When CuLuSe₂ [P3m1] is calculated with r²SCAN, the density is 7.41 g/cm³, the energy above competing phases is 17 meV/atom and the cohesive energy is 4.67 eV/atom. Measurements on CuLuSe2 (trigonal, P-3) find a density of 7.35 g/cm³ (X-ray).
We ran HSE on LaCsO₂ [P6₃/mmc] and found that its calculated band gap is 4.26 eV.
When BiSr₄NTe [I4mm] is calculated with HSE, the calculated least direct gap is 1.60 eV.
We ran r²SCAN on InBa [Cmcm] and found that its volume is 36.5 Å³ per atom.
When MoMnCa₂O₆ [R3̄] is calculated with r²SCAN+U, the volume is 11.6 Å³ per atom.
When V₂MnCs₂O₆Br₂ [Cmm2] is calculated with r²SCAN, the density is 3.88 g/cm³, the energy above competing phases is 13 meV/atom and the cohesive energy is 4.90 eV/atom.
When WZrBaO₆ [P6₃22] is calculated with r²SCAN, the volume is 15.9 Å³ per atom.
We ran r²SCAN+U on RhCoF₆ [P1̄] (remark: the magnetic order is undecided) and found that its largest atomic moment is 2.71 μB, its magnetisation is 0.48 T and its lead of parallel spins over the best other order is 0.0 meV per magnetic atom.
We ran r²SCAN on PbThO3 [Pm-3m] and found that its magnetic moment is 0.00 μB per atom.
We ran GGA-PBE on Y2MgPt2 [P4/mbm] and found that its formation energy is -1.04 eV per atom.
When Sn₂Ni₂Fe [P3m1] is calculated with r²SCAN, the magnetic moment is 0.00 μB per atom.
When NiMgGeO₄ [Imma] is calculated with r²SCAN+U, the volume is 10.3 Å³ per atom.